EuZnSbF (P4/nmm, #129) by r2SCAN => mean phonon frequency (Eu) 85 cm-1, mean phonon frequency (Zn) 118 cm-1, mean phonon frequency (Sb) 113 cm-1, mean phonon frequency (F) 224 cm-1
Gd3OsO7 (Amm2) by r2SCAN => mean phonon frequency (Gd) 128 cm-1, mean phonon frequency (Os) 196 cm-1, mean phonon frequency (O) 412 cm-1
chalcopyrite silver aluminum selenide by r2SCAN => mean phonon frequency (Ag) 71 cm-1, mean phonon frequency (Al) 309 cm-1, mean phonon frequency (Se) 151 cm-1
PbO2 (lead dioxide) (I41/amd, #141) by r2SCAN => mean phonon frequency 294 cm-1, Debye temperature of the mean phonon frequency 564 K, widest phonon gap 125 cm-1, zero point energy 54.6 meV/atom, isochoric specific heat at 298 K 0.255 J/(g K)
Ag3AsO4 (R3c) by r2SCAN => mean phonon frequency (Ag) 80 cm-1, mean phonon frequency (As) 307 cm-1, mean phonon frequency (O) 417 cm-1
SiH2 (P21/m) by r2SCAN+rVV10 => mean phonon frequency (Si) 296 cm-1, mean phonon frequency (H) 1121 cm-1
natisite-type lithium vanadyl silicate by r2SCAN+U => mean phonon frequency (Li) 335 cm-1, mean phonon frequency (V) 367 cm-1, mean phonon frequency (Si) 585 cm-1, mean phonon frequency (O) 487 cm-1
BaLaCrO4 (I4mm, #107) by r2SCAN+U => mean phonon frequency (Ba) 127 cm-1, mean phonon frequency (La) 127 cm-1, mean phonon frequency (Cr) 314 cm-1, mean phonon frequency (O) 369 cm-1
CsAgTeS3 (P21/c, #14) by r2SCAN+rVV10 => mean phonon frequency (Cs) 56 cm-1, mean phonon frequency (Ag) 70 cm-1, mean phonon frequency (Te) 127 cm-1, mean phonon frequency (S) 210 cm-1
NiGa2CrO6 (C2/c, #15) by r2SCAN+U => mean phonon frequency (Ni) 233 cm-1, mean phonon frequency (Ga) 247 cm-1, mean phonon frequency (Cr) 327 cm-1, mean phonon frequency (O) 472 cm-1
Hf3Ge (P42/n, #86) by r2SCAN => mean phonon frequency (Hf) 110 cm-1, mean phonon frequency (Ge) 194 cm-1
KOsF6 (potassium hexafluoroosmate(V)) (R-3, #148) by r2SCAN => mean phonon frequency (K) 100 cm-1, mean phonon frequency (Os) 189 cm-1, mean phonon frequency (F) 321 cm-1